{"compound": "SnTi2HfC4", "space_group": "P3m1", "method": "PBEsol+DMFT", "max. long-lived d moment (PM state) [μB]": 0.041, "largest unscreened (instantaneous) d-shell local moment [μB]": 1.479}
{"compound": "Ru4V3Sc", "space_group": "P4/mmm", "method": "PBEsol+DMFT", "max. long-lived d moment (PM state) [μB]": 0.384, "largest unscreened (instantaneous) d-shell local moment [μB]": 1.889, "quasiparticle mass renormalization": 1.319}
{"compound": "Ir2TaTi", "space_group": "Pm", "method": "PBEsol+DMFT", "max. long-lived d moment (PM state) [μB]": 0.100, "largest unscreened (instantaneous) d-shell local moment [μB]": 1.552, "quasiparticle mass renormalization": 1.056}
{"compound": "CoSiN2", "space_group": "P6_3/mmc", "system": "on the lattice of CoCN2", "method": "PBEsol+DMFT", "max. long-lived d moment (PM state) [μB]": 0.077, "largest unscreened (instantaneous) d-shell local moment [μB]": 1.294, "quasiparticle mass renormalization": 1.107}
{"compound": "SnRu2Ba", "space_group": "R-3m", "method": "PBEsol+DMFT", "max. long-lived d moment (PM state) [μB]": 0.367, "largest unscreened (instantaneous) d-shell local moment [μB]": 1.519, "quasiparticle mass renormalization": 1.512}
{"compound": "Al2RuHf", "space_group": "F-43m", "method": "PBEsol+DMFT", "max. long-lived d moment (PM state) [μB]": 0.000, "largest unscreened (instantaneous) d-shell local moment [μB]": 1.468}
{"compound": "V2W2CN3", "space_group": "Cmmm", "method": "PBEsol+DMFT", "max. long-lived d moment (PM state) [μB]": 0.526, "largest unscreened (instantaneous) d-shell local moment [μB]": 1.845, "quasiparticle mass renormalization": 1.452}
{"compound": "Pb2CuAuO4", "space_group": "P4/mmm", "method": "PBEsol+DMFT", "remark": "doubtful: the run may have ended in a false, metastable or unconverged electronic or spin state", "max. long-lived d moment (PM state) [μB]": 0.031, "largest unscreened (instantaneous) d-shell local moment [μB]": 0.507, "quasiparticle mass renormalization": 1.005}
{"compound": "VZr2CN2", "space_group": "Cm", "method": "PBEsol+DMFT", "max. long-lived d moment (PM state) [μB]": 0.370, "largest unscreened (instantaneous) d-shell local moment [μB]": 1.739, "quasiparticle mass renormalization": 1.205}
{"compound": "NiIrMnV", "space_group": "Pmmm", "system": "-1% uniaxial strain along [100]", "method": "PBEsol+DMFT", "max. long-lived d moment (PM state) [μB]": 2.244, "largest unscreened (instantaneous) d-shell local moment [μB]": 2.869}
{"compound": "In3Ni2", "space_group": "P-3m1", "method": "PBEsol+DMFT", "max. long-lived d moment (PM state) [μB]": 0.033, "largest unscreened (instantaneous) d-shell local moment [μB]": 0.953, "quasiparticle mass renormalization": 1.215}
{"compound": "W3TiTa2", "space_group": "Cmmm", "method": "PBEsol+DMFT", "max. long-lived d moment (PM state) [μB]": 0.216, "largest unscreened (instantaneous) d-shell local moment [μB]": 1.630, "quasiparticle mass renormalization": 1.067}